Crystal & Space group & Method & Remark & Result \\
\hline
PdPt$_{5}$Cu$_{2}$ & #139 & DFT-r2SCAN & - & ΔE$_{f}$ -0.13 eV atom⁻¹ \\
CdMgZnTe$_{3}$ & #9 & PBEsol+U & - & hole effective mass (harmonic mean over directions) 0.247 m₀ \\
Pt$_{6}$InSi & #123 & DFT-r2SCAN & - & average DOS within approximately ±0.2 eV of the Fermi level 0.493 states/eV per atom \\
In$_{2}$Ga$_{5}$P$_{7}$ & #119 & DFT-PBEsol & - & transverse sound velocity v$_{t}$ of the polycrystalline aggregate 3.210 km/s; elastic Debye temperature θ$_{D}$ 381.8 K \\
NaAlNH & #186 & PET-OMat-S (machine-learned potential) & - & elastic stiffness c44 44.67 GPa; Poisson's ratio (Voigt–Reuss–Hill average) 0.222; polycrystalline longitudinal elastic wave velocity v$_{l}$ 8.043 km/s; transverse sound velocity v$_{t}$ of the polycrystalline aggregate 4.805 km/s; elastic Debye temperature θ$_{D}$ 699.6 K \\
CaZn$_{3}$O$_{4}$ & #166 & DFT-PBEsol & doubtful & hole effective mass (harmonic mean over directions) 0.872 m₀ \\
RbAgGaF$_{5}$ & #47 & DFT-PBEsol & doubtful & hole effective mass (harmonic mean over directions) 6.306 m₀ \\
LiCuAl$_{2}$Se$_{4}$ & #82 & MS0 & - & m$_{e}$* 0.21 m₀ \\
Ti$_{2}$VC$_{2}$ & #166 & DFT (LDA) & - & volume per atom 10.9 Å³/atom \\
BaSrZnAs$_{2}$ & #36 & DFT-PBEsol & without LO-TO splitting & highest phonon wavenumber at q = 0 (without LO–TO splitting) 188 cm⁻¹ \\
V$_{2}$MoP$_{3}$ & #155 & rMS-RPBEl & - & volume per atom 13.6 Å³/atom \\
Ca$_{2}$PtNiGe$_{2}$ & #115 & PET-OMat-S (machine-learned potential) & without LO-TO splitting & highest phonon wavenumber at q = 0 (without LO–TO splitting) 210 cm⁻¹ \\